Computed values

antifluorite Na2Se (Fm-3m), +1.5% uniaxial strain along [001]
functional: GGA-PBEsol
volumetric mass density: 2.653 g/cm³
mean NN distance: 2.940 Å
shortest Na–neighbor distance in the first coordination shell: 2.940 Å
d_max from Na to its first coordination shell: 2.940 Å
mean transverse normal strain: -0.363 %
experiment: unstrained Na2Se (C1, Fm-3m): density 2.625 g/cm³

zinc-blende GaSb (F-43m), +2% biaxial strain in the (001) plane
functional: GGA-PBEsol
volumetric mass density: 5.465 g/cm³
mean NN distance: 2.664 Å
shortest Ga–neighbor distance in the first coordination shell: 2.664 Å
d_max from Ga to its first coordination shell: 2.664 Å
strain along the (001) plane normal: -1.872 %
experiment: unstrained GaSb (zincblende, F-43m): density 5610 kg/m³ (298 K)